Computed values

Compound  Space group  Case  Method  E<sub>vac</sub> − E<sub>F</sub> [eV]
AgLaNi  Pnma, No. 62  (210)-oriented surface, non-spin-polarized  r2SCAN  3.1
CuHfIr  Cmcm, No. 63  (112)-oriented surface  r2SCAN  3.7
monoclinic iron germanide  -  (311)-oriented surface  r2SCAN  4.4
ZrFeP  Pnma  (101) surface, no spin  PBEsol  3.5
BaBiPt  Pnma, No. 62  (211)-oriented surface  r2SCAN+rVV10  3.2
tetragonal CdRh2Ge  P4/mmm, No. 123  (001)-oriented surface  r2SCAN  3.8
AgLi<sub>2</sub>Sn<sub>2</sub>  I4<sub>1</sub>/amd, No. 141  (001)-oriented surface  r2SCAN+rVV10  4.1
As<sub>6</sub>Ni<sub>17</sub>O<sub>32</sub>  P2/m, No. 10  (100)-oriented surface  r2SCAN+U  6.1
GeHfRh  Pnma, No. 62  (101)-oriented surface  r2SCAN  4.0
B<sub>2</sub>La<sub>5</sub>N<sub>6</sub>  C2/m, No. 12  (310)-oriented surface  r2SCAN  2.1
Ni<sub>25</sub>Si<sub>9</sub>  P-3, No. 147  (10-10)-oriented surface, non-spin-polarized  r2SCAN  4.9
distrontium iridium tetroxide  I4<sub>1</sub>/acd, No. 142  (001)-oriented surface  r2SCAN  2.2